Calculated properties

Within SevenNet-0 (machine-learned potential), Mg₂Y₃Sn in P3̄m1 (+1.2% biaxial strain in the (0001) plane) is found to have a strain energy per atom of 1.879 meV atom⁻¹ and a mean in-plane stress (negative in compression) of 0.908 GPa.
Sr₃Ga₃Ge₂TaO₁₄ in P321 (+3% biaxial strain in the (0001) plane, other dimensions held) was studied in r2SCAN (remark: doubtful: two programs disagree under PBEsol), where its strain energy per atom equals 15.67 meV atom⁻¹.
PdNiIn2Bi in P3m1 (+2.25% biaxial strain in the (10-10) plane, other dimensions held) was studied in PBEsol (remark: doubtful), where its strain energy per atom equals 10.77 meV atom⁻¹.
Ti₅CrMn₆ in Immm (+3% uniaxial strain along [010]) was studied in MACE-MPA-0 (machine-learned potential), where its strain energy per atom equals 9.015 meV atom⁻¹ and its uniaxial stress (tension positive) equals 7.159 GPa.
Within MACE-MPA-0 (machine-learned potential), BaGe₇P₁₂ in R3̄ (-1% biaxial strain in the (0001) plane) is found to have a strain energy per atom of 1.559 meV atom⁻¹ and a mean in-plane stress (negative in compression) of -1.181 GPa.
Within r2SCAN, low-temperature monoclinic barium bismuthate in P2₁/c (+3% biaxial strain in the (001) plane, other dimensions held) is found to have a strain energy per atom of 23.43 meV atom⁻¹ and a mean in-plane stress (negative in compression) of 7.377 GPa.
MgGa2SSe3 in P1 (+2% uniaxial strain along [001], other dimensions held) was studied in r2SCAN, where its strain energy per atom equals 2.191 meV atom⁻¹ and its uniaxial stress (tension positive) equals 1.532 GPa.
Within SevenNet-l3i5 (machine-learned potential), a 2D sheet of titanium disulfide (TiS₂) (+2% biaxial strain in its plane) is found to have a strain energy per atom of 7.255 meV atom⁻¹ and an average in-plane stress σ_2D (+ tensile, − compressive) of 1.653 N/m.
CaAl2S4 in I422 (+1.6% uniaxial strain along [100]) was studied in PET-OMAD-S (machine-learned potential), where its strain energy per atom equals 0.643 meV atom⁻¹ and its uniaxial stress (tension positive) equals 0.613 GPa.
Within PET-MAD-S 1.6 (machine-learned potential), Pd3Bi2Se2 in C2/m (+1.5% uniaxial strain along [001], other dimensions held) is found to have a strain energy per atom of 1.048 meV atom⁻¹ and a uniaxial stress (tension positive) of 0.966 GPa.
InAl₅P₂As₄ in P3m1 (-0.5% biaxial strain in the (0001) plane) was studied in SevenNet-0 (machine-learned potential), where its strain energy per atom equals 0.515 meV atom⁻¹ and its mean in-plane stress (negative in compression) equals -0.703 GPa.
Within r2SCAN, BaPbTi2O6 in Amm2 (+2.4% uniaxial strain along [010]) is found to have a strain energy per atom of 4.215 meV atom⁻¹ and a uniaxial stress (tension positive) of 4.641 GPa.
Within PET-OMAD-S (machine-learned potential), ZrCoGe in Pnma (+1% uniaxial strain along [010]) is found to have a strain energy per atom of 0.610 meV atom⁻¹ and a uniaxial stress (tension positive) of 1.335 GPa.
niobium diarsenide (NbAs₂) in C2/m (-3% biaxial strain in the (100) plane, other dimensions held) was studied in SOGGA, where its strain energy per atom equals 35.01 meV atom⁻¹ and its mean in-plane stress (negative in compression) equals -11.08 GPa.
IrIn₆O₁₂ in R3̄ (+1% uniaxial strain along [0001], other dimensions held) was studied in r2SCAN, where its strain energy per atom equals 0.796 meV atom⁻¹ and its uniaxial stress (tension positive) equals 2.591 GPa.
Within MACE-MPA-0 (machine-learned potential), 27H-silicon carbide in P3m1 (+1% uniaxial strain along [11-20]) is found to have a strain energy per atom of 1.327 meV atom⁻¹ and a uniaxial stress (tension positive) of 4.020 GPa.
ScAg₂O₄ in I4₁/a (-0.75% uniaxial strain along [001]) was studied in r2SCAN, where its strain energy per atom equals 0.423 meV atom⁻¹ and its uniaxial stress (tension positive) equals -1.510 GPa.
Sn₄SiCGe₄ in P1 (+0.5% biaxial strain in the (001) plane) was studied in GFN1-xTB (tight binding), where its strain energy per atom equals 0.418 meV atom⁻¹ and its mean in-plane stress (negative in compression) equals 0.588 GPa.
Within HSEsol, CdHg₄Se₃STe in C222₁ (+1% biaxial strain in the (010) plane) is found to have a strain energy per atom of 0.818 meV atom⁻¹ and a mean in-plane stress (negative in compression) of 0.457 GPa.
A 2D sheet of tin disulfide (SnS₂) (+2% biaxial strain in its plane) was studied in PET-OMat-S (machine-learned potential), where its strain energy per atom equals 7.973 meV atom⁻¹ and its average in-plane stress σ_2D (+ tensile, − compressive) equals 1.535 N/m.
Within SevenNet-l3i5+D3(BJ) (machine-learned potential), Bi2TeI in R-3m (-1.6% biaxial strain in the (0001) plane) is found to have a strain energy per atom of 2.285 meV atom⁻¹ and a mean in-plane stress (negative in compression) of -0.632 GPa.
Within SevenNet-l3i5 (machine-learned potential), Rb₂K₂CdBi₂ in R3̄m (-1% biaxial strain in the (10-10) plane) is found to have a strain energy per atom of 0.553 meV atom⁻¹ and a mean in-plane stress (negative in compression) of -0.175 GPa.
C₁₀H₈Br₂F₂Sb₂Pt in P1̄ (-1% biaxial strain in the (100) plane) was studied in r2SCAN+D3(BJ), where its strain energy per atom equals 0.235 meV atom⁻¹ and its mean in-plane stress (negative in compression) equals -0.319 GPa.
Within HSE06, TiAu₄ in I4/m (-2% biaxial strain in the (001) plane) is found to have a strain energy per atom of 2.688 meV atom⁻¹ and a mean in-plane stress (negative in compression) of -1.580 GPa.
Si₃Ge₇ in I4̄m2 (+0.8% uniaxial strain along [100]) was studied in r2SCAN, where its strain energy per atom equals 0.637 meV atom⁻¹ and its uniaxial stress (tension positive) equals 1.094 GPa.
Within r2SCAN, BaSrHfS₄ in Cmmm (-0.5% biaxial strain in the (001) plane) is found to have a strain energy per atom of 0.468 meV atom⁻¹ and a mean in-plane stress (negative in compression) of -0.564 GPa.
Within PET-MAD-S 1.6 (machine-learned potential), LiCa₂AgCl₆ in R3 (-1% biaxial strain in the (0001) plane) is found to have a strain energy per atom of 0.629 meV atom⁻¹ and a mean in-plane stress (negative in compression) of -0.433 GPa.
Nb₅CrMn₄ in P4/mmm (-3% biaxial strain in the (001) plane) was studied in PET-OMat-S (machine-learned potential), where its strain energy per atom equals 35.88 meV atom⁻¹ and its mean in-plane stress (negative in compression) equals -13.62 GPa.
Within PBEsol, stannite-type Cu₂CdSnTe₄ (+3% uniaxial strain along [100]) is found to have a strain energy per atom of 2.825 meV atom⁻¹ and a uniaxial stress (tension positive) of 1.053 GPa.
Within PET-OMAD-S (machine-learned potential), La2PdAs2 in P63/mmc (+3% biaxial strain in the (0001) plane, other dimensions held) is found to have a strain energy per atom of 27.28 meV atom⁻¹ and a mean in-plane stress (negative in compression) of 5.669 GPa.
MgTi₂O₄ in Fd3̄m (-3.6% biaxial strain in the (111) plane, other dimensions held) was studied in PET-OMat-S (machine-learned potential), where its strain energy per atom equals 33.28 meV atom⁻¹ and its mean in-plane stress (negative in compression) equals -14.36 GPa.
L12 Pd₃Sn (-3% biaxial strain in the (001) plane) was studied in LAK, where its strain energy per atom equals 18.09 meV atom⁻¹ and its mean in-plane stress (negative in compression) equals -5.997 GPa.